First-principles data

Task: estimate the r2SCAN result for cubic BaF2 (Fm-3m, cubic) (fluorite phase, (001)[110] shear deformation with the remaining strain components free to relax) (remark: past the first instability in r2SCAN).
Answer: minimum F–F distance at maximum stress among atoms that are neighbors in the unstrained crystal 2.89 Å, longest F–F bond length at peak stress (bonds as defined in the unstrained crystal) 3.61 Å, minimum Ba–F distance at maximum stress among atoms that are neighbors in the unstrained crystal 2.55 Å and length of the longest original Ba–F bond at the stress maximum 2.98 Å